{"compound": "monoclinic hafnia", "system": "Nb-Si pair (Nb_{Hf}–Si_{Hf}), total magnetic moment 1 μB for q = 0 and 2 μB for q = -1, metastable configuration at q = -1", "method": "DFT-r2SCAN", "remark": "such values missed their lab check", "structural relaxation energy of the q = 0 state from the atomic positions of the q = -1 state [eV]": 0.80, "Huang–Rhys S of the final charge state 0 after a vertical transition at the geometry of charge state -1": 15, "effective phonon frequency ħΩ for charge state 0 in the 0/-1 configuration coordinate diagram [meV]": 44, "effective phonon frequency ħΩ for charge state -1 in the 0/-1 configuration coordinate diagram [meV]": 41}
{"compound": "HfZrO₄ (HZO)", "space_group": "Pc", "system": "substitutional N impurity at the O site (N_{O}), O site, CN = 2 Hf + 1 Zr, ⟨d⟩ = 2.11 Å, M = 1 μB (q = +2) and 0 μB (q = +1), metastable geometry for q = +2", "method": "DFT-HSE06", "remark": "such values missed their lab check", "structural relaxation energy of the q = +2 state from the atomic positions of the q = +1 state [eV]": 1.35, "Huang–Rhys S of the final charge state +2 after a vertical transition at the geometry of charge state +1": 36, "effective phonon frequency ħΩ for charge state +2 in the +2/+1 configuration coordinate diagram [meV]": 33, "structural relaxation energy of the q = +1 state from the atomic positions of the q = +2 state [eV]": 1.40, "Huang–Rhys S of the final charge state +1 after a vertical transition at the geometry of charge state +2": 35, "effective phonon frequency ħΩ for charge state +1 in the +2/+1 configuration coordinate diagram [meV]": 35}
{"compound": "w-aluminum nitride", "system": "S-vacancy pair (S_{N}–V_{Al}), M_tot = 1 μ_B at q = -1, M_tot = 0 μ_B at q = -2", "method": "HISS", "remark": "such values missed their lab check", "structural relaxation energy of the q = -1 state from the atomic positions of the q = -2 state [eV]": 0.88, "Huang–Rhys S of the final charge state -1 after a vertical transition at the geometry of charge state -2": 13, "effective phonon frequency ħΩ for charge state -1 in the -1/-2 configuration coordinate diagram [meV]": 59, "structural relaxation energy of the q = -2 state from the atomic positions of the q = -1 state [eV]": 0.90, "Huang–Rhys S of the final charge state -2 after a vertical transition at the geometry of charge state -1": 13, "effective phonon frequency ħΩ for charge state -2 in the -1/-2 configuration coordinate diagram [meV]": 63}